DFT results

Calculations on interstitial H near the interface of HfO2/SiO2 on Si0.5Ge0.5(001) strained to Si (1.3 Å into the amorphous SiO2 from interface 1, the upper (001) face of Si0.5Ge0.5 against SiO2, bonded to 1 Si at charge +1, bonded to 1 Si at charge -1) with TASK (remark: one site in one model; a metastable level in HSE06; its rebonding leaves an atom further out short of a bond; not converged with the cell's size; the same calculation in HSE06 missed its lab check) yield a thermodynamic charge transition level ε(+1/0) referenced to the Si₀.₅Ge₀.₅ valence band maximum of 0.00 eV.

With r2SCAN, we obtain for a vacant O site near the interface between SiO₂ and relaxed Si₀.₅Ge₀.₅(001) (3.1 Å into the amorphous SiO2 from interface 1, at a site bonded to 2 Si) (remark: one site in one model; one charge is only metastable; not converged with the cell's size; the same calculation in HSE06 missed its lab check) a thermodynamic charge transition level ε(+2/+1) referenced to the Si₀.₅Ge₀.₅ valence band maximum of -0.92 eV and a thermodynamic charge transition level ε(+2/0) referenced to the Si₀.₅Ge₀.₅ valence band maximum of -1.85 eV.

With HISS, we obtain for a Ge vacancy with added 2 H near the interface of pseudomorphic Si0.5Ge0.5 on Si(001) (3.5 Å into the Si0.5Ge0.5 from interface 1) (remark: one site in one model; one charge is only metastable; the same calculation in HSE06 missed its lab check) a thermodynamic charge transition level ε(-1/-2) referenced to the Si₀.₅Ge₀.₅ valence band maximum of 0.99 eV.